Computed values

monoclinic Ba₂PtGa (space group P2₁/m, #11) by DFT (r2SCAN) -> states at the Fermi level 0.84 per eV per atom
SrAuGa4 (space group Cmcm) by DFT (r2SCAN) -> absorption of a small sphere in water (400 to 700 nm) 13 μm²/μm³, absorption of a small sphere in water (700 to 1350 nm) 3.0 μm²/μm³
Y5Mg4Ga (space group P4/mmm) by DFT (r2SCAN) -> magnetisation 0.039 T, spin polarisation at Fermi level 8 %
Na2PtSe2 (space group Cmc21) by DFT (r2SCAN) -> bulk over shear modulus 2.48, longitudinal sound speed 3.12 km/s, transverse sound speed 1.60 km/s, mean sound speed 1.79 km/s, Debye temperature 189 K, minimum lattice thermal conductivity 0.44 W/(m K)
LuCu4Al (space group Cmmm) by DFT (r2SCAN) -> electrons per atom (filled shells, Lu 5d) 2.3, band centre from the Fermi level (filled shells, Lu 5d) -2.68 eV, electrons per atom (filled shells, Lu 4f) 14, band centre from the Fermi level (filled shells, Lu 4f) -5.02 eV, electrons per atom (filled shells, Cu 3d) 9.7, band centre from the Fermi level (filled shells, Cu 3d) -3.35 eV
orthorhombic FrBi₂F₇ (space group Cmmm, #65) by r2SCAN shifted to the HSE06 gap with spin–orbit coupling -> refractive index at 589 nm (along a) 1.73, refractive index at 589 nm (along b) 1.76, refractive index at 589 nm (along c) 1.82
tetragonal Ti₅RhZn₄ (space group P4/mmm, #123) by DFT (r2SCAN) -> electrons per atom (filled shells, Ti 3d) 3.1, band centre from the Fermi level (filled shells, Ti 3d) -1.73 eV, electrons per atom (filled shells, Rh 4d) 8.3, band centre from the Fermi level (filled shells, Rh 4d) -3.54 eV, electrons per atom (filled shells, Zn 3d) 9.9, band centre from the Fermi level (filled shells, Zn 3d) -7.46 eV
cubic Ca₁₂Bi₄PN₃ (space group Im3̄m, #229) by r2SCAN+rVV10 -> bulk over shear modulus 1.20, longitudinal sound speed 4.99 km/s, transverse sound speed 3.14 km/s, mean sound speed 3.45 km/s, Debye temperature 352 K, minimum lattice thermal conductivity 0.74 W/(m K)
rhombohedral BaSrIrCu (space group R3m, #160) by r2SCAN+rVV10 -> absorption of a small sphere in water (400 to 700 nm) 21 μm²/μm³, absorption of a small sphere in water (700 to 1350 nm) 10 μm²/μm³
C22H42 (space group P-1) by r2SCAN+rVV10 -> energy above hull 84 meV/atom, cohesive energy 4.31 eV/atom, density 1.07 g/cm³
tetragonal TiTaAu₄ (space group P4/mmm, #123) by DFT (r2SCAN) -> shear modulus 47.9 GPa, Young's modulus 131 GPa, Poisson ratio 0.37, density 16.3 g/cm³, hydrostatic bulk modulus 163 GPa, universal anisotropy index 0.86
rhombohedral Tl₆PbCl₈ (space group R3̄, #148) by hybrid DFT (HSE06) -> calculated least direct gap 4.12 eV, calculated band gap with spin-orbit coupling 3.62 eV, calculated least direct gap with spin-orbit coupling 3.67 eV